First-principles data

clean GaAs(110) surface, reaction Bi(CH3)3(g) → Bi(CH3)2* + CH3* (dissociative adsorption; Bi(CH3)2 goes to the As atom and CH3 to the Ga atom) at two bonded surface atoms (bare Ga and bare As), surface cell area 1.35 nm² by r²SCAN+rVV10 -> QTAIM (Bader) charge of the reacting As atom at the transition state -0.78 e, QTAIM (Bader) charge of the reacting Ga atom at the transition state 0.86 e, QTAIM (Bader) charge of the reacting Bi atom at the transition state 1.16 e, QTAIM (Bader) charge of the reacting C atom at the transition state -0.48 e